With RPBE//rev-vdW-DF2, we obtain for CO adsorbed on the Si-terminated HfSi(210) surface (b < c < a) (remark: the same calculation in rev-vdW-DF2 missed its lab check on binding energies) a harmonic ΔG_ads at 200 °C, 10 Pa of 0.37 eV, a harmonic ΔG_ads at 300 °C, 10 Pa of 0.62 eV and a harmonic ΔG_ads at 400 °C, 10 Pa of 0.86 eV. With rev-vdW-DF2//r2SCAN+rVV10, we obtain for the etch reaction MgO(s) + 2 HCl(g) + 2 N2H4(g) → MgCl2(N2H4)2(g) + H2O(g) of MgO bulk phase (Fm-3m) (remark: only r2SCAN+rVV10 has a lab check's verdict) an energy change of the overall reaction per etched atom of -1.22 eV. With harmonic transition-state theory on r2SCAN+rVV10//rev-vdW-DF2, we obtain for the reaction SiH3CH3* → CH3* + SiH3* on Si-terminated NbSi2(10-12) precovered with 7.8 CH3 per nm² (1.53 nm² cell) (remark: the same calculation in rev-vdW-DF2 missed its lab check on clean surfaces' barriers; the surface itself rearranges; the layer rearranges into a higher form than its reference, and a lower one may exist; the barrier may be far too high, as the path may not begin at the reactant's lowest pose; may include a further rebuilding of the surface; only an estimate, as no saddle converged) a log10 of the reverse rate coefficient in s⁻¹ per surface site at 300 °C, for unit coverages of the reacting species of 5.2. Calculations on a surface In atom (bonded to 3 As, and to N of the adsorbate; 0.4 Å below the adsorbate-free surface's top heavy atom) beside intact adsorbed SiMe2(NMe2)2 on bare In₀.₅Ga₀.₅As (110) substrate (coverage 0.69 per nm²) with PBEsol ΔSCF on r2SCAN+rVV10 geometries (remark: its lab check passed, but had no case like this; the alloy is an ordered stand-in) yield a ΔBE(In 3d5/2) vs. the substrate peak of 0.09 eV. Calculations on Zr–O bond cleavage in Zr(OH)F₂-OZr(OH)₃ (a cluster model of ZrO₂) by HF together with H₃O⁺ in aqueous solution (3 further explicit waters, etchant at 1 mol/L, its parts already together, a path on which the metal first binds the new group) with r2SCAN-D4/SMD//B3LYP-D4 (remark: this method missed its lab check; the change with temperature is unreliable; the metal has fewer neighbors than in many solids, so may react far more easily than its film; the metal may hold too few waters; ωB97M-V's barriers on metals are below measured ones; forms with a further bridge, which can be much lower, were left out) yield a log10(k_Eyring/s⁻¹) per bond at 80 °C with 1 mol/L pre-associated etchant of 4.9. With r2SCAN molecular dynamics, we obtain for one impact of a neutral 15 eV Ar atom on initially bare Cu(111) after adding 9.1 Cl per nm² (incident along the normal, on a line that passes 0.84 Å from Cl 1.6 Å above the top and 0.17 Å from Cu 0.4 Å below the top, slab at 0 K, depths below the host's highest atom, negative above it) (remark: the total energy wasn't well conserved; one trajectory, not a mean) a ΔE_pot at 297.5 fs of 5.46 eV and a ΔE_pot at 538.6 fs of 2.87 eV. Calculations on 2H-MoS₂ (space group P63/mmc) with P replacing 1.56% of the S atoms (5.8×10²⁰ cm⁻³) (bulk layered crystal, periodic array of neutral dopants, at the undoped r2SCAN+rVV10 lattice, no spin-orbit coupling) with r2SCAN on r2SCAN+rVV10 geometries (remark: the same calculation in HSE06 missed its lab check) yield an optical m* (undoped host, RBA, same hole density p) of 0.845 m₀ and a ħω_p (unscreened, undoped host in the RBA, equal hole density) of 0.970 eV. With harmonic transition-state theory on optB88-vdW//rev-vdW-DF2, we obtain for the reaction Rh(MeCp)(chd)* → Rh(chd)* + (MeCp)* on Rh(211) precovered with 11.2 H per nm² (1.78 nm² cell, chd: 1,3-cyclohexadiene) (remark: the same calculation in rev-vdW-DF2 missed its lab check on clean surfaces' barriers; may be too fast, as any rise to the separated fragments isn't counted) a log10 of the reactive sticking coefficient at 300 °C, neglecting site blocking by the layer of 0.0. With r2SCAN, we obtain for a Zn atom (bonded to 4 O; 2.71 Å from the defect) at an O vacancy holding one H (charge -1; as H on metal; the missing O was bonded to 2 Ga and 1 Zn; nearest metals Zn at 1.8 Å, Ga at 1.9 Å, Ga at 2.1 Å, Zn at 2.7 Å and Ga at 3.4 Å) in amorphous gallium-zinc oxide (1:2 Ga:Zn) (remark: such values missed their lab check; a learned potential made the glass; metals trap two of the electrons, and in HSE06 such forms are almost never as stable as charge +1) a C_Q (e²qQ/h) of ⁶⁷Zn of -17.4 MHz and an electric field gradient asymmetry parameter of 0.87. With harmonic transition-state theory on r2SCAN+rVV10//rev-vdW-DF2, we obtain for the decomposition of HCHO* into CH₂* and O* over Ir(111) with MeCp preadsorbed at 1.9 × 10¹⁴ cm⁻² (1.61 nm² cell) (remark: the same calculation in rev-vdW-DF2 missed its lab check on clean surfaces' barriers) a log10 kf(200 °C) in s⁻¹ of 2.6, a log10 kf(300 °C) in s⁻¹ of 4.5 and a log10 kf(400 °C) in s⁻¹ of 5.7. Calculations on Siᵢ in β-SiC (3C polytype, charge +2, Td symmetry) with HSE06 at r2SCAN's lattice (remark: the ground state's spin is unsure; another spin is lower in r2SCAN) yield an average Si–C bond length over 4 bonds to the defect Si of 1.831 Å. Calculations on gaseous SnCl4(NCMe) (name: (acetonitrile)tetrachlorotin) with binary-encounter-Bethe (BEB) theory on G0W0 levels//ωB97X-D3(BJ) (remark: not checked against measurements) yield a total electron impact ionisation cross-section at 12 eV of 0.270 Å², a total electron impact ionisation cross-section at 15 eV of 3.34 Å², a total electron impact ionisation cross-section at 20 eV of 8.99 Å², a total electron impact ionisation cross-section at 30 eV of 16.7 Å², a total electron impact ionisation cross-section at 50 eV of 22.7 Å² and a total electron impact ionisation cross-section at 70 eV of 23.7 Å².